{"compound": "rhombohedral molybdenum disulphide", "system": "Si substituting for Mo (Si_Mo), 1 in every 12 substituted", "method": "optB88-vdW", "remark": "doubtful: the moment doesn't fit the electron count, so bands are partly filled on this k-mesh", "net μ_spin per cell [Bohr magnetons]": 1.629, "highest spin moment of any atom [Bohr magnetons]": 0.206}
{"compound": "CaCuBi", "space_group": "Pnma", "method": "DFT (PBEsol)", "lowest zone-center optical phonon frequency (negative if imaginary) [cm⁻¹]": 41.59}
{"compound": "Fe5Co3PdNi", "space_group": "P4mm", "system": "(110) surface, 5.7 Å film", "method": "HISS", "work function φ [eV]": 4.66}
{"compound": "LaFe2C2", "space_group": "Fddd", "method": "HSE06 hybrid DFT", "remark": "doubtful: it includes the strain energy of another functional's geometry", "heat of formation [eV/atom]": 0.38}
{"compound": "Hg2Zn4S3Se3", "space_group": "P1", "system": "Cd substituting for Zn (site 2 of 4), 1 in 8", "method": "PET-OMAD-S+D3(BJ) (machine-learned potential)", "substitution energy E_sub [eV]": 0.30}
{"compound": "HfMoGe", "space_group": "Pnma", "system": "(100) slab, film thickness 7.0 Å", "method": "HSE12s", "density of states within about 0.2 eV of the Fermi energy [states/eV per atom]": 0.563}
{"compound": "Pt4SSe4Te3", "space_group": "Pm", "system": "neutral vacant Pt site (Va_Pt) (site 4 of 4), 24-atom host supercell", "method": "MVS", "density of states within about 0.4 eV of the Fermi energy [states/eV per atom]": 0.287}
{"compound": "Pt3TeS2Se3", "space_group": "P3m1", "method": "DFT-LDA", "remark": "doubtful", "density of states within about 0.4 eV of the Fermi energy [states/eV per atom]": 0.285}
{"compound": "SrMgAu", "space_group": "Pnma", "system": "(001) slab, film thickness 17.8 Å", "method": "MS1", "work function φ [eV]": 2.43}
{"compound": "InGa3P4", "space_group": "Pm-3m", "method": "TPSS", "remark": "doubtful: it includes the strain energy of another functional's geometry", "ΔH_mix relative to InP (Fm-3m) and GaP (Fm-3m) [meV/atom]": 42.67}
{"compound": "Ra2Si", "space_group": "Fm-3m", "system": "(110) slab, film thickness 11.4 Å", "method": "HSE12s", "E_vac − E_CBM [eV]": 2.37}
{"compound": "NiGaF6", "space_group": "R-3", "system": "(10-10) surface, 4.2 Å film", "method": "DFT (PBEsol)", "ionization energy [eV]": 8.92}